Cl-covered Si(001)-2×1 with rebonded SB steps, reaction H(g) + Cl* → HCl(g) (abstraction by a radical) at a surface Si atom that is rebonded to a step, 4.73 nm² cell
functional: RPBE//r2SCAN+rVV10
remark: r2SCAN+rVV10 missed its lab check on barriers
activation barrier from the adsorbed state: 0.21 eV
ETS relative to separated reactants: 0.26 eV
reverse activation energy from the adsorbed products: 0.87 eV
maximum uphill energy along the full pathway through desorption, from any state to any later one: 0.26 eV

hydroxylated α-cristobalite SiO2(101) with 4.9 single silanols per nm², reaction O-SiH2(NHtBu)* + H2O → O-SiH2(OH)* + tBuNH2 (co-reactant's ligand exchange; following O-H* + SiH2(NHtBu)2 → O-SiH2(NHtBu)* + tBuNH2; the grafted Si is bonded to one O of the surface), 1.63 nm² cell
functional: ωB97M-V//r2SCAN+rVV10 with a CCSD(T) cluster correction
remark: r2SCAN+rVV10 missed its lab check on barriers; the saddle covers only part of the step
activation barrier from the adsorbed state: 0.66 eV
ETS relative to separated reactants: -0.02 eV
reverse activation energy from the adsorbed products: 1.09 eV
maximum uphill energy along the full pathway through desorption, from any state to any later one: 0.79 eV